According to LAK on r2SCAN geometries, an O atom (bonded to 1 In, 1 Ga and 1 Zn; to 1 In, 1 Ga and 2 Zn without the defect; 3.13 Å from the defect) at interstitial H (charge -1; as a hydroxyl; nearest metals Zn at 2.5 Å, Ga at 2.6 Å, Zn at 2.6 Å, Ga at 2.8 Å and In at 2.8 Å) in a-InGaZnO4 cooled at a rate of 270 × 10¹² K/s (remark: such values missed their lab check; a learned potential made the glass; it may ionize in a larger cell; metals trap two of the electrons, and in HSE06 such forms are almost never as stable as charge +1) has a quadrupole coupling C_Q of ¹⁷O of 4.06 MHz.